Computed values

compound & space group & theory & result \\
\hline
K$_{3}$FeV$_{2}$O$_{8}$ & P$\bar{3}$m1 & r²SCAN+U & energy above hull 0.0 meV/atom; density 3.28 g/cm³ \\
Ti$_{6}$Rh$_{2}$Al & C2/m & DFT (r2SCAN) & mean Bader basin volume (Ti) 13.3 Å³; mean Bader basin volume (Rh) 23.8 Å³; mean Bader basin volume (Al) 13.8 Å³ \\
Ca$_{2}$Cr(PO$_{4}$)$_{2}$·2H$_{2}$O & P$\bar{1}$ & r²SCAN+U & formation energy -2.4 eV/atom \\
ZrPt7Ge2 & I4/mmm & DFT (r2SCAN) & formation energy -0.7 eV/atom \\